eulytite (bismuth orthosilicate), fluorine incorporated on the oxygen sublattice (F_O)
functional: the study of a defect in HSE06 (on r²SCAN's structures)
EC − ED of the dopant (HSE06): 1.36 eV
HSE06 defect acceptor level above the VBM: 3.98 eV
depth of the deepest CTL from the closest band edge (HSE06 hybrid functional): 1.36 eV

tetragonal ordered Na0.5Li1.5O (P4/nmm, #129), magnesium incorporated on the lithium sublattice (Mg_Li)
functional: the study of a defect in HSE06 (on r²SCAN's structures)
EC − ED of the dopant (HSE06): 0.27 eV
depth of the deepest CTL from the closest band edge (HSE06 hybrid functional): 0.27 eV

rhombohedral BaHfB2O6 (R-3, #148), fluorine incorporated on the oxygen sublattice (F_O)
functional: the study of a defect in HSE06 (on r²SCAN's structures)
EC − ED of the dopant (HSE06): 1.66 eV
HSE06 defect acceptor level above the VBM: 4.95 eV
depth of the deepest CTL from the closest band edge (HSE06 hybrid functional): 1.66 eV

orthorhombic disodium ditungstate (Na2W2O7) (Cmce, #64), fluorine incorporated on the oxygen sublattice (F_O)
functional: the study of a defect in HSE06 (with r²SCAN's lattice and size correction)
EC − ED of the dopant (HSE06): 2.01 eV
HSE06 defect acceptor level above the VBM: 4.94 eV
depth of the deepest CTL from the closest band edge (HSE06 hybrid functional): 2.01 eV

orthorhombic AlBa2LiO4 (Cmc21, #36), fluorine incorporated on the oxygen sublattice (F_O)
functional: the study of a defect in HSE06 (with r²SCAN's lattice and size correction)
EC − ED of the dopant (HSE06): 0.67 eV
HSE06 defect acceptor level above the VBM: 4.73 eV
depth of the deepest CTL from the closest band edge (HSE06 hybrid functional): 0.67 eV

akimotoite (MgSiO3) (R-3), F on O's site
functional: the study of a defect in HSE06 (with r²SCAN's lattice and size correction)
EC − ED of the dopant (HSE06): 1.26 eV
HSE06 defect acceptor level above the VBM: 6.88 eV
depth of the deepest CTL from the closest band edge (HSE06 hybrid functional): 1.26 eV

Cs2MgP2S6 (P21/c), Cl on S's site
functional: the study of a defect in HSE06 (with r²SCAN+rVV10's lattice and size correction)
EC − ED of the dopant (HSE06): 2.45 eV
HSE06 defect acceptor level above the VBM: 1.79 eV
depth of the deepest CTL from the closest band edge (HSE06 hybrid functional): 1.79 eV

triclinic Re2V4Ti4O25 (P-1, #2), fluorine incorporated on the oxygen sublattice (F_O)
functional: the study of a defect in HSE06 (with r²SCAN+rVV10's lattice and size correction)
EC − ED of the dopant (HSE06): 1.01 eV
depth of the deepest CTL from the closest band edge (HSE06 hybrid functional): 1.01 eV

orthorhombic barium metasilicate (BaSiO3) (P212121, #19), fluorine incorporated on the oxygen sublattice (F_O)
functional: the study of a defect in HSE06 (with r²SCAN's lattice and size correction)
EC − ED of the dopant (HSE06): 1.68 eV
HSE06 defect acceptor level above the VBM: 4.70 eV
depth of the deepest CTL from the closest band edge (HSE06 hybrid functional): 1.68 eV

rhombohedral Na3OHTe (R3m, #160), iodine incorporated on the tellurium sublattice (I_Te)
functional: a hydrogen-like model (on r²SCAN+rVV10's band mass)
remark: a hydrogen-like estimate
EC − ED of the dopant (HSE06): 0.02 eV
depth of the deepest CTL from the closest band edge (HSE06 hybrid functional): 0.02 eV

triclinic Ga2CaSiO6 (P-1, #2), fluorine incorporated on the oxygen sublattice (F_O)
functional: the study of a defect in HSE06 (on r²SCAN's structures)
EC − ED of the dopant (HSE06): 0.72 eV
HSE06 defect acceptor level above the VBM: 4.66 eV
depth of the deepest CTL from the closest band edge (HSE06 hybrid functional): 0.72 eV

orthorhombic TiBeK2O4 (Pca21, #29), barium incorporated on the potassium sublattice (Ba_K)
functional: the study of a defect in HSE06 (with r²SCAN+rVV10's lattice and size correction)
EC − ED of the dopant (HSE06): 1.11 eV
depth of the deepest CTL from the closest band edge (HSE06 hybrid functional): 1.11 eV